DFT results

Crystal	Symmetry	Functional	K<sub>0</sub> [GPa]	experimental value
Pb<sub>4</sub>CdSe<sub>3</sub>Te<sub>2</sub>	Cm, No. 8	PBE	42	-
Ni	Fm-3m	PBEsol	227	bulk modulus = 180 GPa (fcc, approximate value)